Simulation summary

Formula & Symmetry & Theory & Result \\
\hline
WNi6Pd & P4/mmm & r2SCAN meta-GGA & nearest-neighbour Ni–Ni distance 2.50 Å; nearest-neighbour bond length d(W–Ni) 2.50 Å; nearest-neighbour bond length d(Ni–Pd) 2.54 Å \\
As2 Sc2 Zr1 & P4/mbm, No. 127 & r2SCAN meta-GGA & nearest-neighbour bond length d(Sc–As) 2.74 Å; nearest-neighbour bond length d(Zr–As) 2.76 Å \\